Computed values

the 180° wall between polar domains on the (11-20) plane of wurtzite Al$_{0.750}$Mg$_{0.125}$Zr$_{0.125}$N (armchair 180° wall, one random site decoration, 240 sites) was studied in PBEsol on r2SCAN+rVV10 geometries (remark: not checked against measurements), where its domain wall energy equals 246 mJ/m² and its mean areal energy barrier for flat-wall motion over one step equals 169 mJ/m².

Within HSE06 on r2SCAN+rVV10 geometries, the 180° domain wall on (010) in polar orthorhombic (Pca21) ZrO2 (with the tetragonal pattern reversed and the polar layers shifted by half a cell, strained across the polar axis by 0% along a and -3% along b) (remark: not checked against measurements) is found to have a domain wall energy of 173.3 mJ/m² and a rigid-wall hopping barrier for one step, O staying in its cation tetrahedron of 461.5 mJ/m².

Within HSE06 on r2SCAN+rVV10 geometries, the 180° wall between polar domains on the (10-10) plane of wurtzite AlN (m-plane IDB*, -1% basal-plane biaxial strain) (remark: not checked against measurements) is found to have a domain wall energy of 259.8 mJ/m² and a barrier to domain-wall propagation by one step, whole wall moving together of 588.2 mJ/m².

Within LDA on r2SCAN+rVV10 geometries, the 180° domain wall on (100) in polar orthorhombic (Pca21) HfO2 (with the tetragonal pattern kept and the polar layers in register, strained across the polar axis by +3% along a and 0% along b) (remark: not checked against measurements) is found to have a domain wall energy of 280.5 mJ/m² and a rigid-wall hopping barrier for one step, O staying in its cation tetrahedron of 142.7 mJ/m².

Within r2SCAN on r2SCAN+rVV10 geometries, the 180° wall between polar domains on the (21-30) plane of wurtzite Zn$_{0.667}$Mg$_{0.333}$O (IDB* inversion domain boundary, kinks every 2½ unit cells, wall step by motion of these kinks, one realization of random disorder on 216 sites) (remark: not checked against measurements) is found to have a domain wall energy of 173 mJ/m².

Within HSE06 on r2SCAN+rVV10 geometries, the 180° domain wall on (010) in polar orthorhombic (Pca21) Hf$_{0.875}$Ti$_{0.125}$O$_2$ (continuous tetragonal order, polar layers lined up across the wall, single disorder realization, 216 sites) (remark: not checked against measurements) is found to have a domain wall energy of 216 mJ/m² and a mean barrier for the wall to move one step, held flat (with oxygen staying in its cation tetrahedron) of 83 mJ/m².

Within HSE06 on r2SCAN+rVV10 geometries, the 180° wall between polar domains on the (10-10) plane of wurtzite Al$_{0.926}$Sc$_{0.037}$B$_{0.037}$N (IDB* boundary (zigzag), random-alloy model with 216 sites, one configuration only) (remark: not checked against measurements) is found to have a domain wall energy of 232 mJ/m² and a mean areal energy barrier for flat-wall motion over one step of 516 mJ/m².

Within DFT-r2SCAN, the 180° domain wall on (010) in polar orthorhombic (Pca21) Hf$_{0.5}$Zr$_{0.5}$O$_2$ (with the tetragonal pattern reversed and the polar layers in register, which is locally Pbca, cations ordered in planes that alternate along a) (remark: not checked against measurements) is found to have a domain wall energy of -19.1 mJ/m², a rigid-wall hopping barrier for one step, O staying in its cation tetrahedron of 527.8 mJ/m² and a polarisation change across the wall, with oxygen remaining in its cation tetrahedron of 103.9 μC/cm2.